## aluminium arsenide, point defect Sb_Al
DD-RSH-CAM results
zero-phonon energy for electron capture at a centre of charge +2: 1.17 eV
reorganisation energy λ for electron capture by a centre of charge +2: 0.26 eV
mean phonon energy of the q → q − 1 electron-capture transition with q = +2: 31 meV
lower limit on the Huang–Rhys factor for electron capture by a center of charge +2: 8.4
classical activation energy for non-radiative electron capture by a centre of charge +2: 0.78 eV
luminescence peak if a centre of charge +2 captures an electron radiatively: 0.91 eV